formula	symmetry	system	functional	result
monoclinic PdS2	No. 14	temperature: 600, bands: hse06, carriers: electrons, doping: 19	AMSET without the carriers' screening of phonons (r2SCAN's bands fitted to HSE06's, with spin-orbit coupling)	AMSET-predicted Seebeck coefficient α at 600 K for 10¹⁹ cm⁻³ electron doping -453 uV/K
rhombohedral KSnSb	No. 160	temperature: 600, bands: hse06, carriers: electrons, doping: 19	AMSET without the carriers' screening of phonons (r2SCAN's bands fitted to HSE06's, with spin-orbit coupling)	AMSET-predicted Seebeck coefficient α at 600 K for 10¹⁹ cm⁻³ electron doping -378 uV/K
tetragonal Zn2AuInSn2Te8	No. 81	temperature: 600, bands: hse06, carriers: electrons, doping: 19	AMSET without the carriers' screening of phonons (r2SCAN's bands fitted to HSE06's, with spin-orbit coupling)	AMSET-predicted Seebeck coefficient α at 600 K for 10¹⁹ cm⁻³ electron doping -360 uV/K; maximum n-type power factor at 600 K (AMSET) 18.4 μW/(cm K²); maximum n-type power factor along the best axis at 600 K (AMSET) 24.9 μW/(cm K²); ratio of the maximum n-type power factor along the best axis to the worst-axis power factor at the same carrier concentration (AMSET, 600 K) 4.5; peak dimensionless figure of merit for electron carriers at 600 K with an assumed phonon thermal conductivity κ_ph 0.77
tetragonal Ga4Sb3As	No. 121	-	AMSET without the carriers' screening of phonons (r2SCAN's bands fitted to HSE06's, with spin-orbit coupling)	AMSET-predicted Seebeck coefficient α at 600 K for 10¹⁹ cm⁻³ electron doping -222 uV/K; 1/τ_POP (electrons, pure crystal, 600 K) 8.2 per ps
monoclinic PbSn2GeTe4	No. 8	temperature: 600, bands: hse06, carriers: electrons, doping: 19	AMSET without the carriers' screening of phonons (r2SCAN's bands fitted to HSE06's, with spin-orbit coupling)	AMSET-predicted Seebeck coefficient α at 600 K for 10¹⁹ cm⁻³ electron doping -272 uV/K; maximum n-type power factor at 600 K (AMSET) 32.2 μW/(cm K²); maximum n-type power factor along the best axis at 600 K (AMSET) 36.3 μW/(cm K²); ratio of the maximum n-type power factor along the best axis to the worst-axis power factor at the same carrier concentration (AMSET, 600 K) 1.2; peak dimensionless figure of merit for electron carriers at 600 K with an assumed phonon thermal conductivity κ_ph 1.07
sulvanite Cu3NbTe4	-	temperature: 600, bands: hse06, carriers: electrons, doping: 19	AMSET without the carriers' screening of phonons (r2SCAN's bands fitted to HSE06's, with spin-orbit coupling)	AMSET-predicted Seebeck coefficient α at 600 K for 10¹⁹ cm⁻³ electron doping -505 uV/K; ratio of the maximum n-type power factor along the best axis to the worst-axis power factor at the same carrier concentration (AMSET, 600 K) 1.0; peak dimensionless figure of merit for electron carriers at 600 K with an assumed phonon thermal conductivity κ_ph 1.48
marcasite-type RuTe2	No. 58	temperature: 600, bands: hse06, carriers: electrons, doping: 19	AMSET without the carriers' screening of phonons (r2SCAN's bands fitted to HSE06's, with spin-orbit coupling)	AMSET-predicted Seebeck coefficient α at 600 K for 10¹⁹ cm⁻³ electron doping -464 uV/K; maximum n-type power factor at 600 K (AMSET) 60.8 μW/(cm K²); maximum n-type power factor along the best axis at 600 K (AMSET) 76.3 μW/(cm K²); ratio of the maximum n-type power factor along the best axis to the worst-axis power factor at the same carrier concentration (AMSET, 600 K) 1.7; peak dimensionless figure of merit for electron carriers at 600 K with an assumed phonon thermal conductivity κ_ph 1.22
cinnabar-type HgSe	No. 154	temperature: 600, bands: hse06, carriers: electrons, doping: 19	AMSET without the carriers' screening of phonons (r2SCAN's bands fitted to HSE06's, with spin-orbit coupling)	AMSET-predicted Seebeck coefficient α at 600 K for 10¹⁹ cm⁻³ electron doping -298 uV/K; maximum n-type power factor at 600 K (AMSET) 6.8 μW/(cm K²); maximum n-type power factor along the best axis at 600 K (AMSET) 8.0 μW/(cm K²); ratio of the maximum n-type power factor along the best axis to the worst-axis power factor at the same carrier concentration (AMSET, 600 K) 1.3; peak dimensionless figure of merit for electron carriers at 600 K with an assumed phonon thermal conductivity κ_ph 0.29
tetragonal Zn2SnSb2I2	No. 115	temperature: 600, bands: hse06, carriers: electrons, doping: 19	AMSET without the carriers' screening of phonons (r2SCAN's bands fitted to HSE06's, with spin-orbit coupling)	AMSET-predicted Seebeck coefficient α at 600 K for 10¹⁹ cm⁻³ electron doping -180 uV/K; maximum n-type power factor at 600 K (AMSET) 3.9 μW/(cm K²); maximum n-type power factor along the best axis at 600 K (AMSET) 4.6 μW/(cm K²); ratio of the maximum n-type power factor along the best axis to the worst-axis power factor at the same carrier concentration (AMSET, 600 K) 1.9; peak dimensionless figure of merit for electron carriers at 600 K with an assumed phonon thermal conductivity κ_ph 0.21
monoclinic CuAuO2	No. 14	temperature: 600, bands: hse06, carriers: electrons, doping: 19	AMSET without the carriers' screening of phonons (r2SCAN's bands fitted to HSE06's, with spin-orbit coupling)	AMSET-predicted Seebeck coefficient α at 600 K for 10¹⁹ cm⁻³ electron doping -460 uV/K; maximum n-type power factor at 600 K (AMSET) 22.9 μW/(cm K²); maximum n-type power factor along the best axis at 600 K (AMSET) 42.9 μW/(cm K²); ratio of the maximum n-type power factor along the best axis to the worst-axis power factor at the same carrier concentration (AMSET, 600 K) 4.0; peak dimensionless figure of merit for electron carriers at 600 K with an assumed phonon thermal conductivity κ_ph 0.86
tetragonal TlInTe2	-	temperature: 600, bands: hse06, carriers: electrons, doping: 19	AMSET without the carriers' screening of phonons (r2SCAN's bands fitted to HSE06's, with spin-orbit coupling)	AMSET-predicted Seebeck coefficient α at 600 K for 10¹⁹ cm⁻³ electron doping -389 uV/K; maximum n-type power factor at 600 K (AMSET) 18.1 μW/(cm K²); maximum n-type power factor along the best axis at 600 K (AMSET) 24.4 μW/(cm K²); ratio of the maximum n-type power factor along the best axis to the worst-axis power factor at the same carrier concentration (AMSET, 600 K) 1.6; peak dimensionless figure of merit for electron carriers at 600 K with an assumed phonon thermal conductivity κ_ph 0.68
monoclinic As2Te2Se	No. 14	temperature: 600, bands: hse06, carriers: electrons, doping: 19	AMSET without the carriers' screening of phonons (r2SCAN's bands fitted to HSE06's, with spin-orbit coupling)	AMSET-predicted Seebeck coefficient α at 600 K for 10¹⁹ cm⁻³ electron doping -397 uV/K; maximum n-type power factor at 600 K (AMSET) 26.0 μW/(cm K²); maximum n-type power factor along the best axis at 600 K (AMSET) 33.4 μW/(cm K²); ratio of the maximum n-type power factor along the best axis to the worst-axis power factor at the same carrier concentration (AMSET, 600 K) 1.8; peak dimensionless figure of merit for electron carriers at 600 K with an assumed phonon thermal conductivity κ_ph 1.04
Mg2As2Te2Se3	P-3m1	temperature: 600, bands: hse06, carriers: electrons, doping: 19	AMSET without the carriers' screening of phonons (r2SCAN's bands fitted to HSE06's, with spin-orbit coupling)	AMSET-predicted Seebeck coefficient α at 600 K for 10¹⁹ cm⁻³ electron doping -311 uV/K; maximum n-type power factor at 600 K (AMSET) 21.2 μW/(cm K²); maximum n-type power factor along the best axis at 600 K (AMSET) 29.5 μW/(cm K²); ratio of the maximum n-type power factor along the best axis to the worst-axis power factor at the same carrier concentration (AMSET, 600 K) 6.3; peak dimensionless figure of merit for electron carriers at 600 K with an assumed phonon thermal conductivity κ_ph 0.64
tetragonal Li2HgSnTe4	No. 121	temperature: 600, bands: hse06, carriers: electrons, doping: 19	AMSET without the carriers' screening of phonons (r2SCAN's bands fitted to HSE06's, with spin-orbit coupling)	AMSET-predicted Seebeck coefficient α at 600 K for 10¹⁹ cm⁻³ electron doping -275 uV/K; maximum n-type power factor at 600 K (AMSET) 10.8 μW/(cm K²); maximum n-type power factor along the best axis at 600 K (AMSET) 11.7 μW/(cm K²); ratio of the maximum n-type power factor along the best axis to the worst-axis power factor at the same carrier concentration (AMSET, 600 K) 1.3; peak dimensionless figure of merit for electron carriers at 600 K with an assumed phonon thermal conductivity κ_ph 0.47
monoclinic In2Al2GeTe4	No. 5	temperature: 600, carriers: electrons, doping: 19	AMSET, without screening, in r2SCAN with spin-orbit coupling	AMSET-predicted Seebeck coefficient α at 600 K for 10¹⁹ cm⁻³ electron doping -448 uV/K
rhombohedral MoTe2	No. 166	temperature: 600, bands: hse06, carriers: electrons, doping: 19	AMSET without the carriers' screening of phonons (r2SCAN's bands fitted to HSE06's, with spin-orbit coupling)	AMSET-predicted Seebeck coefficient α at 600 K for 10¹⁹ cm⁻³ electron doping -490 uV/K; maximum n-type power factor at 600 K (AMSET) 87.2 μW/(cm K²); maximum n-type power factor along the best axis at 600 K (AMSET) 92.9 μW/(cm K²); ratio of the maximum n-type power factor along the best axis to the worst-axis power factor at the same carrier concentration (AMSET, 600 K) 1.2; peak dimensionless figure of merit for electron carriers at 600 K with an assumed phonon thermal conductivity κ_ph 2.51